Calculated properties

HfZrS₂Se₂ (P2/m), isolated sheet, 2 layers by PBE0@PBE => EA 4.61 eV
α-SnO, isolated sheet, 5 layers by PBE+D3 => IP 4.18 eV [lab value: SnO (P4/nmm): ionisation energy = 4.65 eV (film, p-type, measured in air, photoelectron spectroscopy in air)]
Ru2GeSi (P4/mmm), (110) surface, 4.2 Å film by r²SCAN (remark: doubtful: it includes the strain energy of another functional's geometry) => E_surf 1.64 J m⁻²
La (I4/mmm), Zr substituting for La, 1 in 36 by PBEsol => substitutional energy 0.49 eV